Calculated properties

| Compound | Symmetry | Case | Functional | Remark | Result |
|---|---|---|---|---|---|
| NiMg₂Si (112̄0) | P6₃/mmc | 8.2 Å film | GGA-PBEsol | - | surface formation energy 1.18 J m-2 |
| NiPt₅Ge₄ (010) | Amm2 | 3.5 Å film | r²SCAN | - | average distance from each atom to its closest neighbor 2.354 Å; height difference between the highest and lowest nuclei in the film 4.427 Å; minimum nearest-neighbour distance 2.252 Å |
| Ga₃AlBaO₇ | P6₃ | - | MACE-MPA-0 (machine-learned potential) | - | formation energy per atom -2.47 eV per atom |
| SnIn₂Au₂Pd₃ | R3m | - | GGA-PBEsol | - | min. optical phonon freq. at Γ (imag. as negative) 39.56 cm^-1 |
| Al₂Au₂U (110) | Cmme | 4.3 Å film | HSE03 | not the ground state | calculated E_g 0.00 eV |
| Cs2Zn2STe2 | C2/m | (110) surface, 8.2 Å film | HSE | - | calculated E_g 3.00 eV |
| OsMgO₄ | - | slab model of the (010) surface, about 13 Å thick ({110} on the underlying tetragonal axes), with S for the outermost O | GGA-PBEsol | - | net magnetization 0.10 μB per atom |
| Ga₂Zn₆SrBa₅ | P1 | far pair | BEEF-vdW | - | density of states within about 0.4 eV of the Fermi energy 0.837 states/eV per atom |
| Pd₂Ba₃Ge₄ (110) | C2/m | 15.9 Å film | r²SCAN | - | workfunction 2.96 eV |
| SnGeSi₄ | I4̄m2 | neutral germanium antisite on the tin site (Ge_Sn), 30-atom cell, from the pure elements | N12 | doubtful: it includes the strain energy of another functional's geometry | formation enthalpy -0.22 eV |
| In₄PtMg | I4/mcm | - | HSE | - | calculated E_g 0.00 eV |
| MgK₂C₂O₆ | R3̄m | substitutional boron impurity at the carbon site (B_C), 1 in 8 | r²SCAN | - | a 5.168 Å; c lattice constant 17.19 Å; avg. dopant–NN distance (3 neighbors) 1.360 Å; change in cell volume per atom 0.604 % |
| AlIn₂As₂Sb | I4̄m2 | - | r²SCAN | - | harmonic mean of the directional hole effective masses 0.094 mₑ |
| ZrF4 | Ccce | sheet, 2 layers | r2SCAN+D3(BJ)-ATM | - | average electron effective mass 2.49 mₑ |
| Zn₄Pd₃Mg₂ (001) | C2/m | 15.0 Å film | GGA-PBEsol | - | surface formation energy 1.60 J m-2 |
| In₃CuRh₂La₃ (101̄0) | P6̄2m | 13.0 Å film | HSEsol | - | calculated E_g 0.00 eV |
| TiTa₄C₅ | R3̄m | - | GGA-PBEsol | - | density of states within about 0.4 eV of the Fermi energy 0.304 states/eV per atom |
| Ga₂Te₅ | Cmc2₁ | freestanding sheet, 1 layer | rev-vdW-DF2 | - | formation energy per atom -0.12 eV per atom |
| ZnPd₂Mg₆ (112̄0) | P3̄m1 | 9.2 Å film | HISS | doubtful | density of states within about 0.2 eV of the Fermi energy 0.313 states/eV per atom |
| CrSeI | P2₁/m | freestanding sheet, 1 layer | r2SCAN+rVV10 | - | cleavage energy E_cl 0.24 J m-2 |
| ZnZr₆Sb₂ | P6̄2m | - | PET-OMAD-S (machine-learned potential) | - | atomic volume 21.3 Å3/atom |
| α-Pt₂Si | - | substitutional rhenium impurity at the platinum site (Re_Pt), 1 in 16 | r²SCAN | - | density of states within about 0.4 eV of the Fermi energy 0.249 states/eV per atom |
| Mo | - | scandium substitutional (Sc_Mo), 1 in 32 | PET-MAD-S 1.6 (machine-learned potential) | - | substitution energy -0.29 eV |
| In₂NiDy (001) | Cmcm | 3.7 Å film | MS-PBEl | - | net magnetization 1.21 μB per atom |